[LAK] ZrWO5 [I4mm]: electron effective mass = 0.49 electron masses
[DFT-PBEsol] Ni2CuAl2 [I4/mmm]: formation energy = -0.40 eV per atom